{"formula": "HfPtSe4", "sg": "C2/m", "xc": "r²SCAN+D3(BJ)", "mean bond length between the Se site and its 3 nearest neighbours [Å]": 2.601}